Computed values

Formula	System	Functional	Remark	Length of the new H-C bond in the product [Å]	Length of the new Mo-O bond in the product [Å]
amorphous WO3 with 4.1 OH per nm² (a model of tungsten's native oxide)	reaction O-H* + Mo(C6H6)2 → O-Mo(C6H6)(C6H6·H)*, 1.46 nm² cell	r2SCAN+rVV10	one patch of a glass that a learned potential made	1.09	2.15